Computed values

With r2SCAN, we obtain for a single interstitial Ga atom in a-Mo2C (largest interstitial voids as initial sites, relaxed, arithmetic mean over sites) (remark: this method missed its lab check; a learned potential made the glass; single hops understate the barrier to diffusion) a single-hop diffusion barrier, easiest hop of 1.45 eV and a solution energy at the saddle point of the lowest-barrier hop, relative to bulk Ga of 2.67 eV.

Calculations on an N atom (bonded to 3 Ga at 1.84 to 1.86 Å; 2.6 Å from the defect's centre; 0.9 Å into the GaN from the interface at the N face (000-1) of GaN) at interstitial H (charge -1; 1.0 Å into the amorphous Si3N4 from the interface at the N face (000-1) of GaN) in a stack of GaN/Si3N4 heterostructure formed on the polar surfaces of GaN with HSE06 ΔSCF (remark: atoms' shifts narrowly missed their lab check; one small model of the interface) yield a XPS binding-energy shift of N 1s from the same atom's defect-free value of -0.38 eV.

Calculations on the V_C-O_C complex in 4H-SiC (at the h site of C and the k site of C, spin moment 1 μB in charge state +1 and 0 μB in charge state 0) with DD-r²SCAN (remark: such values missed their lab check) yield a vertical PL energy, conduction band electron captured by the defect at q = +1 of 1.09 eV, a vertical photoionization energy for electron emission from charge state 0 of 2.16 eV, a vertical emission energy for radiative hole capture at charge state 0 of 1.35 eV and a vertical photoionization energy for hole emission from charge state +1 of 2.41 eV.

Calculations on SiH4* on Mo(110) with C5H5 preadsorbed at 2.3 nm⁻² (surface cell area 1.75 nm²) with rev-vdW-DF2 (remark: this method missed its lab check on clean surfaces; an adsorbed state may be short-lived; it may split as it lands) yield an adsorption energy E_ads (negative = bound) of -2.50 eV.

Calculations on the H_i-B_Si complex in HfSiO4 (I4_1/amd, no. 141) (charge +1, spin 1/2, about C1 symmetry, nucleus: O with 1 B at 1.55 Å and 2 Hf at 2.33 to 2.46 Å, with the most spin) with HSE06 yield an oxygen-17 hyperfine interaction tensor eigenvalue closest to zero of 71.2 MHz, a principal component of A(¹⁷O) with the second-largest magnitude of 72.1 MHz, a ¹⁷O principal hyperfine coupling constant (largest in magnitude) of -310 MHz and a core-polarization contribution to the ¹⁷O isotropic hyperfine coupling constant of 108 MHz.

Calculations on the V_O-Sc_Zr complex in monoclinic ZrO2 (charge 0, spin 1/2, on the O site with 3 Zr at a mean 2.09 Å, about C1 symmetry, nucleus: O with 2 Zr at 2.03 to 2.06 Å and 1 Sc at 2.13 Å, 3.62 Å from the atom with the most spin) with HSE06 yield an oxygen-17 hyperfine interaction tensor eigenvalue closest to zero of -6.79 MHz, a principal component of A(¹⁷O) with the second-largest magnitude of -6.89 MHz, a ¹⁷O principal hyperfine coupling constant (largest in magnitude) of -13.4 MHz and a core-polarization contribution to the ¹⁷O isotropic hyperfine coupling constant of 1.54 MHz.

With HSE06 on r²SCAN geometries, we obtain for ZnO (P63mc) with Ge on 2.78% of the Zn sites (1.2×10²¹ cm⁻³) (periodic array of neutral dopants, at the undoped r2SCAN lattice, site symmetry 3m, no spin-orbit coupling) (remark: this method missed its lab check; another form is close in energy, and other methods may prefer it) a calculated band-gap change ΔE_g for jellium electron doping of the pure host to the same carrier concentration of -0.243 eV, an upward shift of the absorption onset energy (pristine host, same electron density, uniform neutralising background) of 1.733 eV, a m*_e,opt of the undoped host at matched carrier density with jellium compensation of 0.514 m₀ and an unscreened Drude plasma energy with the dopants replaced by jellium at the same free-electron density of 2.51 eV.

With rev-vdW-DF2, we obtain for the reaction Si3H8* → SiH3SiH2SiH2* + H* on Ni-terminated δ-Ni2Si(100) (axes b < a < c) precovered with 2.9 PF3 per nm² (1.05 nm² cell) (remark: this method missed its lab check on clean surfaces' barriers; the layer rearranges into a higher form than its reference, and a lower one may exist) an E_TS − E(gas-phase reactant) of -3.00 eV and a change in transition-state energy from the clean surface, with both energies relative to the gas of 0.47 eV.

With HSE06 on r²SCAN geometries, we obtain for a Zn atom (neighbours O at 1.95, 1.97 and 1.98 Å; H at 1.68 Å; nearest metal Zn at 2.96 Å; 1.68 Å from the defect) at an O vacancy holding one H (charge 0; as H on metal; the missing O was bonded to 4 Zn; nearest metals Zn at 2.0 Å, Zn at 2.0 Å, Zn at 2.1 Å, Zn at 2.3 Å and Zn at 3.5 Å) in amorphous gallium zinc oxide with an atomic Ga:Zn ratio of 1:5 (remark: a learned potential made the glass; it may ionize in a larger cell; this form is never the stable one in HSE06) a local s spin magnetization inside the PAW sphere of 0.006 electrons, a p-electron spin moment of the atom within its PAW sphere of 0.008 electrons and a d-orbital spin population in the atom's PAW sphere of 0.003 electrons.

Calculations on the point defect Ta_Hf in HfO2 (Pca2_1, no. 29) (charge 0, spin 1/2, about C1 symmetry, nucleus: Hf with 7 O at 2.04 to 2.23 Å, 3.5 Å from the atom with the most spin) with HSE06 (remark: hardly checked against measurements for such a metal; the electron may be partly the host's own; the isotropic part lacks core polarization) yield a ¹⁷⁷Hf HFC principal value A_ii (lowest in magnitude) of 7.42 MHz, a ¹⁷⁷Hf HFC principal value A_ii (second largest in magnitude) of 7.95 MHz and a largest-magnitude principal value of the ¹⁷⁷Hf hyperfine tensor of 8.49 MHz.

With LAK on r²SCAN geometries, we obtain for a Ga atom (bonded to 5 O; 3.29 Å from the defect) at interstitial H (charge -1; as a hydroxyl; nearest metals Ga at 2.5 Å, Ga at 2.7 Å, Ga at 3.1 Å, Ga at 3.3 Å and Ga at 3.3 Å) in amorphous gallium zinc oxide with an atomic Ga:Zn ratio of 2:1 (remark: such values missed their lab check; a learned potential made the glass; metals trap two of the electrons; includes a lasting rearrangement of the glass) a ⁷¹Ga quadrupolar coupling constant C_Q of -12.0 MHz.

With HSE06-D3(BJ)//r²SCAN+rVV10, we obtain for a neutral Zn atom on Ga's site in clean (110) surface of GaAs strained in-plane by −3.0% (1.27 nm² surface cell) (remark: r2SCAN+rVV10 missed its lab check; its electronic state is in doubt) a segregation energy from the sixth atomic layer to the top atomic layer, negative if favourable of -0.03 eV, an E_seg (layer 6 → layer 2), negative if favorable of -0.01 eV, an E(layer 3) − E(layer 6) of 0.02 eV and a layer-6-to-layer-4 segregation energy, negative values favour segregation of -0.01 eV.

Calculations on a Ga atom (with a share of the trapped electrons; neighbours O at 1.85, 1.87 and 2.02 Å; nearest metal Ga at 2.55 Å; 1.7 Å from the defect) at an O vacancy (charge 0; the missing O was bonded to 2 Ga and 1 Zn; nearest metals Ga at 1.5 Å, Ga at 1.7 Å, Ga at 3.5 Å, Ga at 3.6 Å and Zn at 3.6 Å) in amorphous Ga-Zn oxide (Ga:Zn = 1:1) with r2SCAN (remark: not checked against measurements; a learned potential made the glass; includes a lasting rearrangement of the glass; with the core hole its sign may differ) yield an initial-state Ga 1s binding energy relative to the average for gallium in the defect-free film of 0.56 eV and a Ga 1s binding energy shift without final-state effects, relative to the same atom in the absence of the defect of 0.18 eV.

With HSE06 on r²SCAN+rVV10 geometries, we obtain for wurtzite AlN with Sr on 8.33% of the cation sites and Zr on 8.33% of the cation sites (stress-free, one quasi-random Al40Sr4Zr4N48 cell, lowest unconstrained path found for polarization reversal in 48 formula units) (remark: not checked against measurements) a ΔE_sw (switching barrier) of 71.3 meV per formula unit.

With r2SCAN, we obtain for an O atom (bonded to 1 In, 2 Ga and 1 Zn; 3.85 Å from the defect) at interstitial H (charge +1; as a hydroxyl; nearest metals Ga at 2.4 Å, Ga at 2.4 Å, Ga at 2.7 Å, In at 3.1 Å and Ga at 3.1 Å) in amorphous In-Ga-Zn oxide (In:Ga:Zn = 1:4:1) (remark: such values missed their lab check; a learned potential made the glass) a nuclear quadrupole coupling constant C_Q of ¹⁷O of 1.94 MHz and a η_Q of 0.59.

Calculations on an O atom (bonded to 1 Ga and 3 Zn; 3.73 Å from the defect) at an O vacancy (charge +2; the missing O was bonded to 1 Ga and 3 Zn; nearest metals Zn at 2.2 Å, Ga at 2.3 Å, Zn at 2.5 Å, Zn at 2.6 Å and Ga at 3.1 Å) in non-crystalline In–Ga–Zn oxide with [In]:[Ga]:[Zn] = 1:3:6 with r2SCAN (remark: such values missed their lab check; a learned potential made the glass; includes a lasting rearrangement of the glass) yield a nuclear quadrupole coupling constant C_Q of ¹⁷O of 2.35 MHz and a η_Q of 0.86.

With HISS, we obtain for the V_N-Ca_Al complex in AlN (spin state with total moment 1 μB for defect charge +1 and 0 μB for defect charge 0) (remark: such values missed their lab check) a spectral width of the emission at T = 0 K (e⁻ capture, initial q = +1) of 0.51 eV and an emission linewidth at 0 K for hole capture by the 0 charge state of 0.54 eV.

With HSE06, we obtain for the K_i-C_O complex in quartz (SiO2) (P3_221, no. 154) (charge 0, spin 1/2, about C1 symmetry, nucleus: O with 2 Si at 1.61 Å, 2.74 Å from the atom with the most spin) a ¹⁷O A_iso of -5.74 MHz, an electron–nuclear dipolar coupling constant T for ¹⁷O (A∥ = A_iso + 2T) of -1.53 MHz, a ¹⁷O quadrupole coupling constant of -5.23 MHz, a quadrupolar asymmetry parameter η_Q of 0.18, a net spin within the atom's Voronoi cell of 0.009 electrons and an integrated s spin density inside the atomic PAW sphere of 0.001 electrons.

With PBEsol on r²SCAN geometries, we obtain for zirconium in place of an tantalum atom in amorphous Ta39Al14N47 (averaged over sites) (remark: not checked against measurements; a learned potential made the glass; sites were chosen for an easy hop of the host's atom) an E_b(solute–V_Ta), neighbouring pair, positive for attraction of 0.11 eV, a barrier to jump into a neighbouring Ta vacancy of 1.11 eV and a vacancy-assisted diffusion activation energy measured from the Ta self-diffusion value (difference of migration barriers, less the binding to the vacancy) of -0.51 eV.

With HSE06, we obtain for In on As's site near the interface of HfO2 on In-terminated InAs(001) (1.1 Å into the InAs from interface 2, the lower cation-terminated (001) face of InAs against HfO2, at a site bonded to 4 In, Fermi level at the VBM of InAs, against tetragonal In and grey As) (remark: one site in one model; includes a wider rearrangement of the stack; not converged with the cell's size; a hybrid's energy for a metal is a doubtful reference; not checked against measurements) an E_form(q = +4) of 0.48 eV, an E_form(q = +3) of 1.31 eV and an E_form(q = +2) of 1.21 eV.

With harmonic transition-state theory on optB88-vdW//rev-vdW-DF2, we obtain for CO2* → CO* + O* on Si/Ti-terminated Ti5Si3(0001) (remark: the same calculation in rev-vdW-DF2 missed its lab check on barriers; the program warned about an electronic state; the saddle is mainly another motion than the bond's breaking) a log10 of the forward rate coefficient in s⁻¹ at 200 °C of 7.8, a log10 of the forward rate coefficient in s⁻¹ at 300 °C of 8.7, a log10 of the forward rate coefficient in s⁻¹ at 400 °C of 9.3 and a log10 of the reactive sticking coefficient at 300 °C of 0.0.

Calculations on Si/Ce co-substituted ZrO2 (monoclinic, P21/c) with cation fractions of 3.12% and 3.12%, respectively (cell and ions relaxed to zero stress, single Zr30SiCeO64 SQS cell) with r2SCAN (remark: not checked against measurements) yield a total energy relative to the ferroelectric orthorhombic phase (Pca21) of -46.9 meV per formula unit.

With RPBE at r²SCAN's lattice, we obtain for Mg on Ti's site next to interstitial H in tetragonal SrTiO3 (I4/mcm) (charge -1, Cs symmetry, local vibrational mode: the 2nd highest of 3, a bend or wag of H across its bond to O) (remark: the perfect host has unstable modes in r2SCAN) a mode frequency (harmonic) of 952 1/cm.

Calculations on a single interstitial Ti atom in a-Hf41Si11N48 (largest interstitial voids as initial sites, relaxed, arithmetic mean over sites) with RPBE on r²SCAN geometries (remark: not checked against measurements; a learned potential made the glass) yield a solution energy with respect to elemental bulk Ti of 0.03 eV.